{"formula": "W", "sg": "Im-3m, #229", "case": "ordered alloy with Mn on 1 of 16 W sites, neutral W15Mn cell of symmetry Pm-3m, in tension along [100], other stresses relaxed", "xc": "r2SCAN", "separation of the neighboring tungsten atoms pulled apart most under tensile loading to 12.5% strain [Å]": 3.584, "separation of the neighboring tungsten atoms pulled apart most under tensile loading to 15% strain [Å]": 3.654, "separation of the neighboring tungsten atoms pulled apart most under tensile loading to 17.5% strain [Å]": 3.716, "separation of the neighboring tungsten atoms pulled apart most under tensile loading to 20% strain [Å]": 3.760}